Simulation summary

When the reaction Zr(MeCp)2(CH3)* → Zr(MeCp)(CH3)* + (MeCp)* on Al-terminated D023-ZrAl3(110) is calculated with RPBE//rev-vdW-DF2 (remark: this method puts whole depositions too far uphill), the ΔEr (each adsorbed species calculated separately) is -0.44 eV.
When the surface reaction Al(Me-amd)(C₂H₅)* ⟶ Al(C₂H₅)* + Me-amd* on an Al-terminated NiAl(100) slab (Me-amd: N,N'-dimethylacetamidinate) is calculated with r2SCAN+rVV10//rev-vdW-DF2 (remark: this method puts whole depositions too far uphill), the ΔEr (each adsorbed species calculated separately) is -0.04 eV.